Formula, Symmetry, Functional, Remark, Result
cubic perovskite CsSnBr3, -, r²SCAN+rVV10, -, "Debye sound velocity 1.69 km s⁻¹; max. P-wave velocity V_P over all directions 3.63 km s⁻¹; slowest speed of sound in any crystal direction 1.17 km s⁻¹; characteristic acoustic impedance of the polycrystalline material 12.7 MRayl; Cahill–Watson–Pohl κ_L,min at T = 300 K 0.30 W/m·K"
Sc2Rh5GaB2, "P4/mbm, #127", DFT (r2SCAN), -, mass per unit volume 8.81 g/cc; energy above the lowest-energy combination of other phases -106 meV atom⁻¹; atomization energy per atom 6.01 eV/atom; D(E_F) 0.25 per eV per atom
Zr3Ge, "Pm-3n, #223", DFT (PBEsol), -, mass per unit volume 7.27 g/cc; D(E_F) 1.42 per eV per atom
Pa2Sb3Te, "P4mm, #99", r²SCAN+rVV10, the magnetic order is undecided, maximum local moment m_max 0.97 μ_B; spontaneous magnetization 0.13 T; magnitude of the spin polarization at the Fermi level 38 %; ferromagnetic stabilization energy relative to the lowest competing magnetic order 1 meV per magnetic atom
HBO2, R3, DFT (r2SCAN), -, magnetic moment per atom 0.00 μB/atom
RbSeO2F, "Cm, #8", G₀W₀@r²SCAN, -, lowest direct E_g^QP (G0W0 from r2SCAN) 5.61 eV; direct QP gap minus fundamental QP gap (G_0W_0 from r2SCAN) 0.00 eV
PbNbS2, "P-6m2, #187", DFT (PBEsol), -, mass per unit volume 7.10 g/cc; D(E_F) 0.31 per eV per atom
Lu3Ni4Ir2B3, "C222, #21", "r²SCAN, from the Fermi surface", -, mean plasma energy ħω_p 1.97 eV
Bi2MgO6, P42/mnm, Boltzmann equation in r²SCAN, -, "coherence fraction κ_C/(κ_P + κ_C) at 300 K from r2SCAN BTE calculations 2 %; lattice thermal conductivity (κ_xx + κ_yy + κ_zz)/3 at 300 K in r2SCAN 13.2 W/m·K; lattice thermal conductivity anisotropy ratio κ_max/κ_min at 300 K (BTE, r2SCAN) 1.01; smallest principal value of the lattice thermal conductivity tensor at 300 K from the Boltzmann transport equation with r²SCAN 13.14 W/m·K; r2SCAN Boltzmann-equation mean phonon linewidth relative to frequency at 300 K 1.2 %"
NaBa2Bi3, "I4mm, #107", "r²SCAN+rVV10, for the best-conducting or the mean polarisation", -, E_pl of the lowest plasmon mode (best-conducting or average polarization) 9.63 eV
FeB-type YNi, -, anisotropic Eliashberg theory in PBEsol, -, T_c (aniso. Eliashberg) 0.5 K
Ti4CuInC2, "P-6m2, #187", DFT (PBEsol), -, magnetic moment per atom 0.00 μB/atom